α-quartz silicon dioxide [No. 154], (Zr_Si–F_i) defect complex, charge 0, spin 1/2, about C1 symmetry, nucleus: Si with 4 O at 1.60 to 1.62 Å, 4.58 Å from the atom with the most spin by DD-PBE0 on HSE06 geometries (remark: the isotropic part lacks core polarization) → isotropic ²⁹Si hyperfine parameter A_iso 0.61 MHz, b(²⁹Si) (A∥ = a + 2b) -0.25 MHz